DFT results

cubic nickel monoaluminide (space group Pm-3m, cubic), vacancy-mediated migration of calcium, Al sublattice, paired with V_Al, rich limits at the elemental references or the onset of spontaneous vacancy formation, other compounds not considered by optB86b-vdW on r2SCAN geometries (remark: the same calculation in r2SCAN missed its lab check; diffusion in real samples may be far faster) => diffusion activation energy at the equilibrium vacancy concentration under Ni-rich conditions 2.32 eV, diffusion activation energy at the equilibrium vacancy concentration under Al-rich conditions 3.38 eV
cubic purple plague (space group Fm-3m, cubic), vacancy-mediated migration of rhodium, Al sublattice, paired with V_Al, rich limits at the elemental references or the onset of spontaneous vacancy formation, other compounds not considered by optB86b-vdW on r2SCAN geometries (remark: the same calculation in r2SCAN missed its lab check; diffusion in real samples may be far faster) => diffusion activation energy at the equilibrium vacancy concentration under Au-rich conditions 1.83 eV, diffusion activation energy at the equilibrium vacancy concentration under Al-rich conditions 2.49 eV
tetragonal Ru<sub>2</sub>Al<sub>3</sub> (space group I4/mmm, tetragonal), vacancy-mediated migration of titanium, Al sublattice, paired with V_Al, rich limits at the elemental references or the onset of spontaneous vacancy formation, other compounds not considered by PBEsol on r2SCAN geometries (remark: the same calculation in r2SCAN missed its lab check; a lower, disordered structure isn't counted; an upper bound; diffusion in real samples may be far faster) => diffusion activation energy at the equilibrium vacancy concentration under Ru-rich conditions 2.94 eV, diffusion activation energy at the equilibrium vacancy concentration under Al-rich conditions 4.05 eV
cubic OsAl (space group Pm-3m, cubic), vacancy-mediated migration of manganese, Al sublattice, paired with V_Al, rich limits at the elemental references or the onset of spontaneous vacancy formation, other compounds not considered by PBEsol on r2SCAN geometries (remark: the same calculation in r2SCAN missed its lab check; diffusion in real samples may be far faster) => diffusion activation energy at the equilibrium vacancy concentration under Os-rich conditions 7.15 eV, diffusion activation energy at the equilibrium vacancy concentration under Al-rich conditions 7.85 eV
HfC (space group Fm-3m), Au migration by the vacancy mechanism, on C's site, paired with a vacancy of C, rich limits set by the pure elements or spontaneous vacancies, ignoring other compounds by r2SCAN meta-GGA (remark: this method missed its lab check; diffusion in real samples may be far faster) => diffusion activation energy at the equilibrium vacancy concentration under Hf-rich conditions 3.90 eV, diffusion activation energy at the equilibrium vacancy concentration under C-rich conditions 5.35 eV
orthorhombic dinickel silicide (space group Pnma, orthorhombic), vacancy-mediated migration of copper, Ni sublattice, paired with V_Ni, lattice parameters b < a < c, rich limits at the elemental references or the onset of spontaneous vacancy formation, other compounds not considered by PBEsol on r2SCAN geometries (remark: the same calculation in r2SCAN missed its lab check; diffusion in real samples may be far faster) => diffusion activation energy at the equilibrium vacancy concentration under Ni-rich conditions 2.44 eV, diffusion activation energy at the equilibrium vacancy concentration under Si-rich conditions 1.50 eV
cubic Mo<sub>3</sub>Al (space group Pm-3n, cubic), vacancy-mediated migration of gallium, Ga_Mo + V_Mo start, lowest-energy pair with Ga on the Al site, rich limits from the elemental phases or spontaneous vacancy formation, competing phases ignored by PBEsol on r2SCAN geometries (remark: the same calculation in r2SCAN missed its lab check; an upper bound; diffusion in real samples may be far faster) => diffusion activation energy at the equilibrium vacancy concentration under Mo-rich conditions 5.59 eV, diffusion activation energy at the equilibrium vacancy concentration under Al-rich conditions 5.28 eV
cubic ScAl (space group Pm-3m, cubic), scandium vacancy hopping, self-diffusion, μ limits set by elemental reference phases or by vacancy formation energy reaching zero, no competing compounds included by optB86b-vdW on r2SCAN geometries (remark: the same calculation in r2SCAN missed its lab check; the whole cell distorts, so it may depend on the cell's size; an upper bound; diffusion in real samples may be far faster) => diffusion activation energy at the equilibrium vacancy concentration under Sc-rich conditions 2.60 eV, diffusion activation energy at the equilibrium vacancy concentration under Al-rich conditions 1.65 eV
tetragonal Nb<sub>4</sub>N<sub>3</sub> (space group I4/mmm, tetragonal), vacancy-mediated migration of rhenium, Nb sublattice, paired with V_Nb, rich limits at the elemental references or the onset of spontaneous vacancy formation, other compounds not considered by r2SCAN meta-GGA (remark: this method missed its lab check; diffusion in real samples may be far faster) => diffusion activation energy at the equilibrium vacancy concentration under Nb-rich conditions 5.18 eV, diffusion activation energy at the equilibrium vacancy concentration under N-rich conditions 3.55 eV
tetragonal Ti<sub>2</sub>CN (space group I4<sub>1</sub>/amd, tetragonal), vacancy-mediated migration of scandium, atomically ordered alloy, impurity substituting for titanium and paired with a vacant titanium site by RPBE on r2SCAN geometries (remark: the same calculation in r2SCAN missed its lab check; diffusion in real samples may be far faster) => Q with thermal equilibrium vacancies (relative to bulk Ti) 9.41 eV
cubic trinickel silicide (space group Pm-3m, cubic), vacancy-mediated migration of zirconium, Ni sublattice, paired with V_Ni, rich limits at the elemental references or the onset of spontaneous vacancy formation, other compounds not considered by PBEsol on r2SCAN geometries (remark: the same calculation in r2SCAN missed its lab check; diffusion in real samples may be far faster) => diffusion activation energy at the equilibrium vacancy concentration under Ni-rich conditions 2.37 eV, diffusion activation energy at the equilibrium vacancy concentration under Si-rich conditions 1.66 eV
cubic ruthenium monosilicide (space group Pm-3m, cubic), vacancy-mediated migration of gold, Si sublattice, paired with V_Si, rich limits at the elemental references or the onset of spontaneous vacancy formation, other compounds not considered by optB86b-vdW on r2SCAN geometries (remark: the same calculation in r2SCAN missed its lab check; may not be converged with the cell's size; diffusion in real samples may be far faster) => diffusion activation energy at the equilibrium vacancy concentration under Ru-rich conditions 2.07 eV, diffusion activation energy at the equilibrium vacancy concentration under Si-rich conditions 2.68 eV
tetragonal TiTaN<sub>2</sub> (space group I4<sub>1</sub>/amd, tetragonal), vacancy-mediated migration of silicon, atomically ordered alloy, impurity substituting for nitrogen and paired with a vacant nitrogen site by optB86b-vdW on r2SCAN geometries (remark: the same calculation in r2SCAN missed its lab check; diffusion in real samples may be far faster) => diffusion activation energy at the equilibrium vacancy concentration, N<sub>2</sub> reference 4.50 eV
hexagonal osmium (space group P6<sub>3</sub>/mmc, hexagonal), vacancy-mediated migration of antimony, on the Os sublattice, in a pair with one Os vacancy by r2SCAN meta-GGA (remark: this method missed its lab check on differences between solutes) => activation energy of diffusion with equilibrium vacancies 5.78 eV, diffusion activation energy at constant vacancy concentration 2.51 eV
hexagonal Ti<sub>2</sub>AlN (space group P6<sub>3</sub>/mmc, hexagonal), vacancy-mediated migration of germanium, on the Al sublattice, in a pair with one Al vacancy by r2SCAN meta-GGA (remark: this method missed its lab check; diffusion in real samples may be far faster) => Q with thermal equilibrium vacancies (relative to bulk Al) 3.88 eV
cubic RuTi (space group Pm-3m, cubic), vacancy-mediated migration of iridium, Ru sublattice, paired with V_Ru, rich limits at the elemental references or the onset of spontaneous vacancy formation, other compounds not considered by optB86b-vdW on r2SCAN geometries (remark: the same calculation in r2SCAN missed its lab check; an upper bound; diffusion in real samples may be far faster) => diffusion activation energy at the equilibrium vacancy concentration under Ru-rich conditions 6.98 eV, diffusion activation energy at the equilibrium vacancy concentration under Ti-rich conditions 5.45 eV